monoclinic Ca2LaInSe3S (#6) by r²SCAN0 → energy of mixing from Ca2LaInSe4 and Ca2LaInS4 in the P2/m structure 2.212 meV/atom